DFT results

HSE06 + one-dimensional multiphonon theory gives interstitial H in wurtzite GaN (space group P63mc) (net spin 1 μB at charge 0 and 0 μB at charge -1) (remark: one charge is never the lowest (negative U); such values missed their lab check badly, and real capture can be far faster) a direct NMP electron capture cross section, 300 K, charge state 0 of 5.5e-14 cm², a direct NMP electron capture cross section, 150 K, charge state 0 of 8.3e-14 cm², a direct NMP electron capture cross section, 450 K, charge state 0 of 4.1e-14 cm², an electron trapping coefficient at 300 K via direct multiphonon emission, trap charge state 0 prior to capture of 1.4e-06 cm³/s and an Ea of the electron capture cross section around 300 K, defect initially in charge state 0 of -0.02 eV.
HSE06 + one-dimensional multiphonon theory predicts that B on Si's site next to interstitial H in β-Si3N4 (space group P63/m) (net spin 0 μB at charge 0 and 1 μB at charge -1, in a metastable form at charge 0) (remark: a lower electronic state was found; one charge is never the lowest (negative U); the carrier changes its orbital on the way; one vibration describes it poorly; from an extrapolated curve; such values missed their lab check badly, and real capture can be far faster) has a direct NMP electron capture cross section, 300 K, charge state 0 of 1.9e-20 cm², a direct NMP electron capture cross section, 150 K, charge state 0 of 2.4e-20 cm², a direct NMP electron capture cross section, 450 K, charge state 0 of 2.7e-20 cm², an electron trapping coefficient at 300 K via direct multiphonon emission, trap charge state 0 prior to capture of 2.6e-13 cm³/s and an Ea of the electron capture cross section around 300 K, defect initially in charge state 0 of 0.00 eV.